{"compound": "W2MoSe6", "space_group": "P-6m2", "system": "Se on Mo's site", "method": "HSE", "(+/0) charge transition level above the VBM [eV]": 0.17, "(+/0) charge transition level below the CBM [eV]": 1.36, "(0/-) charge transition level above the VBM [eV]": 0.72, "(0/-) charge transition level below the CBM [eV]": 0.81, "(-/2-) charge transition level above the VBM [eV]": 1.49, "(-/2-) charge transition level below the CBM [eV]": 0.04}
{"compound": "AsGa4P3", "space_group": "P-43m", "system": "gallium-site magnesium (MgGa)", "method": "HSE", "(0/-) charge transition level above the VBM [eV]": 0.05, "(0/-) charge transition level below the CBM [eV]": 1.89}
{"compound": "Ag2ZnIn2S5", "space_group": "Cm", "system": "Ag vacancy, site 2a at 0.21 0 0.21", "method": "r2SCAN with HSE06 band edges", "(0/-) charge transition level above the VBM [eV]": 0.11, "(0/-) charge transition level below the CBM [eV]": 1.13}
{"compound": "Ba2Se2Te", "space_group": "I4/mmm", "system": "selenium-site antimony (SbSe)", "method": "r2SCAN+rVV10 with HSE06 band edges", "remark": "further charges may be stable", "(3+/+) charge transition level above the VBM [eV]": 0.24, "(3+/+) charge transition level below the CBM [eV]": 1.73, "(+/0) charge transition level above the VBM [eV]": 0.56, "(+/0) charge transition level below the CBM [eV]": 1.41, "(0/-) charge transition level above the VBM [eV]": 0.93, "(0/-) charge transition level below the CBM [eV]": 1.04}